Computed values

zinc-blende SiC (3C, F-43m) with 3.12% Te substitution on the Si sublattice (1.5×10²¹ dopants/cm³), ordered neutral dopants, r2SCAN lattice parameters of the pristine host, site symmetry -43m, spin-orbit coupling neglected | LAK on r2SCAN geometries (remark: the same calculation in HSE06 missed its lab check; another form is close in energy, and other methods may prefer it) | calculated change in the gap between the host-like VBM and CBM on doping: -0.182 eV
heavily doped Si (Fd-3m) with Sn substituting for 0.781% of the host atoms (3.9×10²⁰ cm⁻³), periodically repeated neutral dopants, lattice constants fixed at the undoped r2SCAN values, no SOC | DFT-r2SCAN (remark: the same calculation in HSE06 missed its lab check) | calculated change in the gap between the host-like VBM and CBM on doping: -0.021 eV
W-substituted β-Ga2O3 (C2/m, W on Ga sites, W/(W+Ga) = 8.33 at.%, 3.2×10²¹ cm⁻³), neutral dopants periodically arranged on Cs sites with 6-fold oxygen coordination, undoped lattice constants from r2SCAN, SOC omitted | HSE06 on r2SCAN geometries (remark: this method missed its lab check; other states lie between the host-like edges) | calculated change in the gap between the host-like VBM and CBM on doping: 0.304 eV
In2O3 (Ia-3) with Sn on 3.12% of the In sites (9.5×10²⁰ cm⁻³), periodic array of neutral dopants, site beside 6 O, at the undoped r2SCAN lattice, site symmetry -3, no spin-orbit coupling | HSE06 on r2SCAN geometries (remark: this method missed its lab check; another form is close in energy, and other methods may prefer it) | calculated change in the gap between the host-like VBM and CBM on doping: -0.142 eV
P-4m2 Si3Ge with 7.5×10²⁰ As atoms/cm³ occupying 6.25% of the Ge positions, long-range-ordered alloy, regularly spaced neutral dopants, constrained to the pristine r2SCAN cell, no SO coupling | LAK on r2SCAN geometries (remark: the same calculation in HSE06 missed its lab check) | calculated change in the gap between the host-like VBM and CBM on doping: -0.058 eV
monoclinic Ga2O3 (β phase, C2/m) with a substitutional Sn density of 9.5×10²⁰/cm³ (2.5% of the Ga lattice sites), charge-neutral periodic doping, site bonded to 6 oxygen atoms, cell fixed to the undoped r2SCAN lattice, no spin-orbit interaction | LAK on r2SCAN geometries (remark: the same calculation in HSE06 missed its lab check) | calculated change in the gap between the host-like VBM and CBM on doping: -0.049 eV
In2O3:Al (Ia-3, 6.25% of In sites, [Al] = 1.9×10²¹ cm⁻³), dopants: neutral and periodic, site neighbors: 6 O, lattice: undoped r2SCAN, site symmetry: -3, SOC: off | LAK on r2SCAN geometries (remark: the same calculation in HSE06 missed its lab check; another form is close in energy, and other methods may prefer it; other states lie between the host-like edges) | calculated change in the gap between the host-like VBM and CBM on doping: -0.005 eV
Br-substituted β-Ga2O3 (C2/m, Br on O sites, Br/(Br+O) = 2.78 at.%, 1.6×10²¹ cm⁻³), periodic array of neutral dopants, site beside 3 Ga (1 of them tetrahedral), at the undoped r2SCAN lattice, no spin-orbit coupling | LAK on r2SCAN geometries (remark: the same calculation in HSE06 missed its lab check; forms that distort the whole host were lower) | calculated change in the gap between the host-like VBM and CBM on doping: -0.067 eV
In2O3:Si (Ia-3, 6.25% of In sites, [Si] = 1.9×10²¹ cm⁻³), dopants: neutral and periodic, site neighbors: 6 O, lattice: undoped r2SCAN, site symmetry: -3, SOC: off | DFT-r2SCAN (remark: the same calculation in HSE06 missed its lab check; another form is close in energy, and other methods may prefer it) | calculated change in the gap between the host-like VBM and CBM on doping: -0.126 eV
S-doped InAs (F-43m, 2.8×10²⁰ cm⁻³, 1.56% of As sites substituted), periodic impurity array (q = 0), undoped r2SCAN+rVV10 latt. params., w/o SOC | DFT-r2SCAN (remark: the same calculation in HSE06 missed its lab check) | calculated change in the gap between the host-like VBM and CBM on doping: -0.023 eV
N-doped 4H-SiC (P6₃mc, 1.0×10²¹ cm⁻³, 2.08% of Si sites substituted), periodic supercell, dopant charge state q = 0, h site next to 4 C, undoped r2SCAN cell parameters, site point group 3m, SOC not included | DFT-r2SCAN (remark: not checked against measurements; another form is close in energy, and other methods may prefer it; other states lie between the host-like edges) | calculated change in the gap between the host-like VBM and CBM on doping: 0.064 eV
P6₃mc phase of ZnO with 1.39% of its zinc atoms replaced by silicon (5.9×10²⁰ cm⁻³), periodically repeated neutral dopants, lattice constants fixed at the undoped r2SCAN values, no SOC | TASK on r2SCAN geometries (remark: the same calculation in HSE06 missed its lab check) | calculated change in the gap between the host-like VBM and CBM on doping: -0.094 eV
4H-SiC (P63mc) with Al on 2.78% of the C sites (1.3×10²¹ cm⁻³), periodic array of neutral dopants, site beside 4 Si (quasi-cubic), at the undoped r2SCAN lattice, site symmetry 3m, no spin-orbit coupling | TASK on r2SCAN geometries (remark: not checked against measurements; another form is close in energy, and other methods may prefer it) | calculated change in the gap between the host-like VBM and CBM on doping: 0.251 eV
Mg-doped InAs (F-43m, 6.6×10²⁰ cm⁻³, 3.7% of In sites substituted), periodic impurity array (q = 0), undoped r2SCAN+rVV10 latt. params., w/o SOC | HSE06 on r2SCAN geometries (remark: this method missed its lab check) | calculated change in the gap between the host-like VBM and CBM on doping: 0.049 eV
P-4m2 Si3Ge with 3.8×10²⁰ As atoms/cm³ occupying 3.12% of the Ge positions, long-range-ordered alloy, regularly spaced neutral dopants, constrained to the pristine r2SCAN cell, no SO coupling | HSE06 on r2SCAN geometries (remark: this method missed its lab check) | calculated change in the gap between the host-like VBM and CBM on doping: -0.085 eV
Si (Fd-3m) substitutionally doped with 1.5×10²¹ cm⁻³ In (3.12 at.%), periodically repeated neutral dopants, lattice constants fixed at the undoped r2SCAN values, no SOC | LAK on r2SCAN geometries (remark: the same calculation in HSE06 missed its lab check) | calculated change in the gap between the host-like VBM and CBM on doping: -0.231 eV
GaAs (F-43m) with S on 1.56% of the As sites (3.4×10²⁰ cm⁻³), periodic array of neutral dopants, at the undoped r2SCAN lattice, no spin-orbit coupling | LAK on r2SCAN geometries (remark: the same calculation in HSE06 missed its lab check) | calculated change in the gap between the host-like VBM and CBM on doping: -0.100 eV
Te-doped InP (F-43m, 6.1×10²⁰ cm⁻³, 3.12% of P sites substituted), periodic impurity array (q = 0), undoped r2SCAN+rVV10 latt. params., w/o SOC | HSE06 on r2SCAN geometries (remark: this method missed its lab check) | calculated change in the gap between the host-like VBM and CBM on doping: -0.012 eV
heavily doped Ge (Fd-3m) with Si substituting for 1.56% of the host atoms (6.8×10²⁰ cm⁻³), periodic charge-neutral doping, pristine r2SCAN lattice constants, SOC not included, using the L-valley conduction band edge | HSE06 on r2SCAN geometries (remark: this method missed its lab check; the band edge that is followed isn't the host's outermost in this method) | calculated change in the gap between the host-like VBM and CBM on doping: 0.013 eV
Si3Ge (P-4m2) with Al on 2.08% of the Ge sites (2.5×10²⁰ cm⁻³), ordered alloy, periodic array of neutral dopants, at the undoped r2SCAN lattice, no spin-orbit coupling | LAK on r2SCAN geometries (remark: the same calculation in HSE06 missed its lab check) | calculated change in the gap between the host-like VBM and CBM on doping: -0.033 eV
C-doped SiGe (F-43m, 8.7×10²⁰ cm⁻³, 3.7% of Ge sites substituted), long-range-ordered alloy, regularly spaced neutral dopants, constrained to the pristine r2SCAN cell, no SO coupling | DFT-r2SCAN (remark: the same calculation in HSE06 missed its lab check; other states lie between the host-like edges) | calculated change in the gap between the host-like VBM and CBM on doping: -0.049 eV
SnO2 (P42/mnm) with Cl on 2.08% of the O sites (1.1×10²¹ cm⁻³), periodic array of neutral dopants, at the undoped r2SCAN lattice, site symmetry mm2, no spin-orbit coupling | LAK on r2SCAN geometries (remark: the same calculation in HSE06 missed its lab check; another form is close in energy, and other methods may prefer it) | calculated change in the gap between the host-like VBM and CBM on doping: 0.011 eV
zinc-blende SiC (3C, F-43m) with 3.7% B substitution on the Si sublattice (1.8×10²¹ dopants/cm³), periodically repeated neutral dopants, lattice constants fixed at the undoped r2SCAN values, no SOC | LAK on r2SCAN geometries (remark: the same calculation in HSE06 missed its lab check) | calculated change in the gap between the host-like VBM and CBM on doping: -0.034 eV
zinc-blende SiC (3C, F-43m) with 3.7% As substitution on the Si sublattice (1.8×10²¹ dopants/cm³), periodically repeated neutral dopants, lattice constants fixed at the undoped r2SCAN values, no SOC | DFT-r2SCAN (remark: the same calculation in HSE06 missed its lab check) | calculated change in the gap between the host-like VBM and CBM on doping: -0.013 eV